Simulation summary

crystal & symmetry & method & result \\
\hline
TiTa2Mo6 & No. 162 & HSE06 & electronic density of states near the Fermi level (within about 0.4 eV) 0.551 states/eV per atom \\
YNi2SiP & No. 107 & PBEsol+DMFT & long-time d-shell moment in the paramagnet (maximum over sites) 0.051 μB; max. instantaneous d moment 0.972 μB; effective mass enhancement 1.156 \\